First-principles data

The reaction Si3H8(g) → SiH(SiH3)2* + H* (dissociative adsorption) at the two atoms of the upper terrace's last dimer (bare Si and bare Si) on otherwise H-passivated Si(001)-2×1 surface with rebonded SB steps (in-plane supercell area 4.73 nm²) was studied in transition-state theory on r2SCAN+rVV10 (remark: this method missed its lab check on barriers), where its log10(k/s⁻¹) from the adsorbed state at 800 °C equals 11.3 and its log10(k/s⁻¹) from the adsorbed state at 1000 °C equals 11.5.